LDA run on IrS2 in R-3m, No. 166 (remark: doubtful: the average over energy may be far from the value at the Fermi level itself, and can even change the other way) finished: average DOS within approximately ±0.2 eV of the Fermi level = 0.821 states/eV per atom
PBEsol run on Co3GaHf2 in R-3m, No. 166 finished: E_form = -0.47 eV per atom
PBEsol run on Co2GaSc in Cmcm, No. 63 finished: E_form = -0.28 eV per atom
WC run on AlInS3 in R3c, No. 161 finished: volume = 19.3 A^3/atom
r2SCAN run on Al2As2Ga3P3 in R3m, No. 160, on the lattice of In3Al2P3As2 finished: mean NN distance = 2.495 Å, average Ga-site bond length (4 nearest neighbors) = 2.516 Å
AM05 run on Au3Ga2Sr in P6/mmm, No. 191 finished: average DOS within approximately ±0.2 eV of the Fermi level = 0.447 states/eV per atom
HSE06 run on AlAu2GaO4 in R-3m, No. 166 finished: calculated minimum direct band gap = 2.623 eV
MACE-MPA-0 (machine-learned potential) run on Ge2PtSr in R-3m, No. 166 finished: E_form = -0.70 eV per atom